DFT results

DFT-PBEsol predicts that P solute at the Σ3 (111)[1-10] STGB in fcc Ir (solute coverage of one atom per 0.77 nm²) (remark: the same calculation in r2SCAN missed its lab check) has a segregation energy from a substitutional site in bulk Ir (negative if bound) (most stable site) of -0.20 eV.